Simulation summary

r²SCAN+rVV10 run on beta-Si3N4 (0001) (clean surface), surface Si atom (bonded to 3 N, and to F of the adsorbate; 0.4 Å below the adsorbate-free surface's top heavy atom; one of 2 alike) beside reacted SiF4 (split into F3Si (on N and Si) and F (on Si)), adsorption density 0.67 nm⁻² (remark: the surface is metastable, as it has a lower form; other products may be lower) finished: smallest bond length d(Si–N) = 1.60 Å, longest Si–N bond length = 1.76 Å, Si–F bond length to the adsorbate = 1.84 Å